With hybrid DFT (HSE06), we obtain for Sr on La's site next to interstitial H in hexagonal La2O3 [P-3m1] (charge -1, spin 1/2, about Cs symmetry, nucleus: La with 7 O at 2.32 to 2.81 Å, 4.76 Å from the atom with the most spin) (remark: this charge is never the stable one; the isotropic part lacks core polarization) an isotropic HFCC for lanthanum-139 of 22.6 MHz and an axial component T of the ¹³⁹La A-tensor (A∥ = a_iso + 2T) of 3.48 MHz.